First-principles data

At the HSE06 level, Pt2PdSn [P4/mmm] shows an atomic volume of 16.1 Å³/atom.

At the SCAN level, AlNbO4 [I-4m2] (remark: doubtful) shows an effective mass of electrons of 0.57 m₀.

According to evGW0@r²SCAN, Na2CuTaS4 [I-42m] has a calculated direct band gap of 2.598 eV.

According to r²SCAN+D3(BJ), Ta4Se3S5 [P3m1, No. 156] has a density of 7.595 g/cm³, a mean nearest-neighbour (NN) spacing of 2.494 Å, a lattice parameter a of 6.815 Å, a lattice parameter c of 6.092 Å and a Ta-site bond length averaged over the 6 nearest neighbours of 2.512 Å.

At the PBEsol level, AuGeAs [R3m, No. 160] shows a softest optical mode frequency at q = 0 (negative if unstable) of 66.53 1/cm.

According to PET-OMAD-S (machine-learned potential), SrScAlTeSe3 [Aem2, No. 39] has an E_f of -1.34 eV/atom.

At the PBEsol level, In5GaN2P2As2 [P1, No. 1] shows an atomic volume of 21.4 Å³/atom.

According to PBEsol+SOC, Th2N2Se [P-3m1, No. 164] (+1% uniaxial strain along [1-100]) has an atomic volume of 19.7 Å³/atom.